Simulation summary

According to PET-MAD-S 1.6 (machine-learned potential), MoPtSi [Pnma] has a formation energy per atom of -0.50 eV atom⁻¹.

At the DFT (PBEsol) level, tetragonal TaPd2Ni [I4/mmm, tetragonal] shows a density of electronic states g(E) within roughly 0.4 eV on either side of the Fermi level of 0.454 states/eV per atom.

According to MS0, a 2D form of Po2Bi2S (remark: doubtful: it includes the strain energy of another functional's geometry) has a formation energy per atom of -0.11 eV atom⁻¹.

According to DFT (PBEsol), monoclinic RbAlP [C2/m, monoclinic] has a hole effective mass (harmonic mean over directions) of 0.468 mₑ.

At the WC level, hexagonal YLu [P-6m2, hexagonal] (superlattice with 1/1 periodicity) shows a density of electronic states g(E) within roughly 0.4 eV on either side of the Fermi level of 1.641 states/eV per atom.

According to hybrid DFT (HSE06), LaRu2AsSi [I4mm] has a density of electronic states g(E) within roughly 0.4 eV on either side of the Fermi level of 0.325 states/eV per atom.

According to PBEsol+D3(BJ), a 2D form of silicon disulfide (SiS2) (2L, θ = 0°, S aligned over a deeper S atom) has an IP of 6.27 eV.

According to DFT (LDA), trigonal diniobium carbide (Nb2C) [P-3m1, trigonal] (remark: doubtful: it includes the strain energy of another functional's geometry) has a formation energy per atom of -0.54 eV atom⁻¹. Measurements on Nb2C (Mo2C type, hexagonal, P63/mmc) find a formation enthalpy of -190 kJ/mol (298 K).